Simulation summary

compound; space group; system; method; remark; result
trigonal Cu2LiH6; P321, no. 150; -; GGA-PBEsol; -; mean atomic volume 7 Å³/atom
rutile NbO2; P42/mnm, no. 136; -; GGA-PBEsol; -; density of electronic states g(E) within roughly 0.2 eV on either side of the Fermi level 0.507 states/eV per atom
hexagonal GaTlSeTe; P-6m2, no. 187; -; PET-MAD-S 1.6+D3(BJ) (machine-learned potential); without LO-TO splitting; highest optical phonon frequency at Γ 288 cm-1
NbWS3Se; P3m1; -1.5% biaxial strain in the (0001) plane; rev-vdW-DF2; -; "density of electronic states g(E) within roughly 0.2 eV on either side of the Fermi level 0.451 states/eV per atom; strain energy E_s 7.223 meV/atom; mean in-plane stress (negative in compression) -3.903 GPa"